Calculated properties

[r²SCAN] Ru₃Pt (space group Imm2, orthorhombic): average DOS within approximately ±0.4 eV of the Fermi level = 1.062 states/eV per atom
[GGA-PBEsol] RuTe₂ (ruthenium ditelluride) (space group Pa-3, cubic), neutral interstitial O atom (Oᵢ), 24-atom host supercell: average DOS within approximately ±0.4 eV of the Fermi level = 0.126 states/eV per atom
[PBE+D3(BJ)] Li2CdPb (space group Fm-3m), In substituting for Cd, 1 in 8 (remark: doubtful): average DOS within approximately ±0.4 eV of the Fermi level = 0.258 states/eV per atom
[GGA-PBE] NbSSe, Ta at the Nb position (Ta_Nb) in a sheet, in-plane strain εxx = εyy = +1%, 8.33% Ta (remark: doubtful): average DOS within approximately ±0.4 eV of the Fermi level = 0.692 states/eV per atom
[r2SCAN+rVV10] Hf₃ZrC₂N₂ (space group Pmm2, orthorhombic): average DOS within approximately ±0.4 eV of the Fermi level = 0.195 states/eV per atom
[GGA-PBE] Mn₃Ni₃AsP₂ (space group P-6, hexagonal) (remark: not the ground state): average DOS within approximately ±0.4 eV of the Fermi level = 0.678 states/eV per atom, spin polarization near the Fermi level = -38.65 %, largest on-site spin moment = 2.431 Bohr magnetons
[r²SCAN] NbWC (space group P4/nmm, tetragonal), Ta at the Nb position (Ta_Nb), site fraction 1/8: average DOS within approximately ±0.4 eV of the Fermi level = 0.478 states/eV per atom
[LDA] Ti₂NbSnS₈ (space group P-1, triclinic) (remark: doubtful): average DOS within approximately ±0.4 eV of the Fermi level = 0.338 states/eV per atom